DFT results

1. Sn2Si7Ge [Cm]: HSE06 V/N 22.9 Å³ per atom